First-principles data

- Al4 Co2 Ni1 Rh1 (R3̄m, rhombohedral): r²SCAN formation energy -0.72 eV/atom
- Sc5Bi (Cmmm), (010) surface, 7.0 Å film: MACE-MPA-0 (machine-learned potential) E_surf 1.42 J m⁻²
- Cd1 Sn1 Te4 Zn2 (C2/m, monoclinic), (100)-oriented surface, 13.7 Å slab: r²SCAN average DOS within approximately ±0.2 eV of the Fermi level 0.148 states/eV per atom
- Cu1 Ir2 Ti1 (P4/mmm, tetragonal), neutral vacancy on the titanium sublattice (VTi), 32-atom supercell: LDA average DOS within approximately ±0.4 eV of the Fermi level 0.845 states/eV per atom
- Y2Sb (P4/nmm), (101) surface, 11.7 Å film: PET-MAD-S 1.6 (machine-learned potential) E_surf 1.29 J m⁻²
- FeB-type TiSi (Pnma), (110) surface, 9.5 Å film: HSE06 work function φ 4.00 eV
- tetragonal perovskite BaTiO₃: rigid-ion Morse (force field) (remark: doubtful) incompressibility 163 GPa [expt.: bulk modulus = 162 GPa]
- BaSrZn2Sn2 (P-3m1), (11-20) surface, 6.9 Å film: r²SCAN E_surf 0.85 J m⁻²
- Ga1 In1 Sb2 (P3m1, trigonal): MACE-MPA-0 (machine-learned potential) incompressibility 44 GPa
- In1 La2 N1 Sr1 (P2/m, monoclinic), substitutional iron on the indium site (FeIn), 1 of 6 replaced: HSE06 average DOS within approximately ±0.4 eV of the Fermi level 0.285 states/eV per atom
- In3 O6 Sn2 Ti1 (C2/m, monoclinic): r²SCAN polycrystalline longitudinal sound velocity 5.191 km s⁻¹, polycrystalline transverse sound velocity 2.551 km s⁻¹, Debye temperature from elastic constants 344.4 K
- Mg2RhAl3 (P63/mmc): PBEsol formation energy -0.42 eV/atom
- Ir1 Mg1 Ta1 Zn1 (F4̄3m, cubic), (110)-oriented surface, 8.9 Å slab: PBEsol work function φ 4.36 eV
- Al2 Ga3 In1 N6 (P31m, trigonal): PET-MAD-S 1.6 (machine-learned potential) volume 11.6 Å^3/atom
- rock salt CrN, (001)-oriented surface, 6.1 Å slab: HSE03 (remark: not the ground state) net magnetic moment μ 1.50 μB/atom
- As1 Mo2 P3 (Cm, monoclinic), (010)-oriented surface, 9.4 Å slab: HSE06 (remark: doubtful: it includes the strain energy of another functional's geometry) E_surf 2.52 J m⁻²
- As1 Ta1 (I4₁md, tetragonal), substitutional cadmium on the tantalum site (CdTa), 1 of 18 replaced: PET-OMat-S (machine-learned potential) substitution energy E_sub 2.81 eV
- La3 Mn2 O14 Sb3 (R3̄m, rhombohedral), substitutional bismuth on the manganese site (BiMn) (8-fold site), 1 of 4 replaced: PBEsol+DMFT largest long-lived d-shell local moment in the paramagnetic state 4.845 Bohr magnetons, maximum instantaneous local moment of a d shell 4.862 Bohr magnetons
- Ca2H3Br (P-3m1): HISS computed E_g (direct) 3.297 eV
- Nb1 Se4 Y1 (C2/c, monoclinic): MACE-MPA-0 (machine-learned potential) volume 25.2 Å^3/atom
- AgZnIn (P3m1), Mg substituting for In, 1 in 9: r²SCAN a-axis lattice constant 3.105 Å, cell length c 6.750 Å, doped-site bond distance d_avg, averaged over the 12 nearest neighbours 3.006 Å, per-atom volume change ΔV/V_0 -1.183 %
- La3Au3AlGa5 (Cm): PET-OMat-S (machine-learned potential) G_Hill 32.51 GPa, VRH Young's modulus 84.31 GPa, highest zone-center phonon frequency of the computed cell 274.3 1/cm, enthalpy of mixing ΔH_mix from the R3̄m end members LaAuGa₂ and LaAuAl₂ 0.059 meV atom⁻¹, Poisson's ratio ν_H in the Hill approximation 0.297, polycrystalline longitudinal sound velocity 3.630 km s⁻¹
- La1 Na2 S3 Sb1 Te1 (Pm, monoclinic): PBEsol polycrystalline transverse sound velocity 2.195 km s⁻¹, Debye temperature from elastic constants 246.6 K
- VRh2Ga (P4/mmm), (110) surface, 7.9 Å film: PBEsol E_surf 2.25 J m⁻²
- C1 Sb2 Ti6 (Fm3̄m, cubic), (111)-oriented surface, 14.3 Å slab: PBEsol E_surf 1.52 J m⁻²
- As1 Ga2 In5 P6 (P1, triclinic), neutral vacancy on the gallium sublattice (VGa) (next to 2 As and 2 P), 28-atom host supercell, chemical potentials taken from the elemental phases: HSE06 (remark: doubtful: it includes the strain energy of another functional's geometry) ΔE_f 4.44 eV
- Al1 C1 Nb1 (P4/nmm, tetragonal): HSE06 (remark: doubtful: it includes the strain energy of another functional's geometry) formation energy -0.30 eV/atom
- Sc2AgGa (P4/mmm), (110) surface, 11.7 Å film: SOGGA work function φ 3.74 eV
- Be1 Hg1 S2 (I4̄2d, tetragonal): DD-r²SCANH computed largest E_g near the Fermi energy 2.679 eV, computed gap between the highest occupied and lowest unoccupied levels 2.679 eV
- Ni3 Pt1 Si5 (P3m1, trigonal), substitutional indium on the silicon site (InSi) (site 5 of 5), 1 of 20 replaced: r²SCAN a-axis lattice constant 3.788 Å, cell length c 9.879 Å, doped-site bond distance d_avg, averaged over the 4 nearest neighbours 2.454 Å, per-atom volume change ΔV/V_0 2.206 %
- Ge1 Pd1 S3, substitutional indium on the palladium site (InPd) in a sheet, 1 of 4 replaced: PBEsol (remark: doubtful) work function φ 4.98 eV
- Sc3PdNi2 (P4/mmm): r²SCAN volume 16.3 Å^3/atom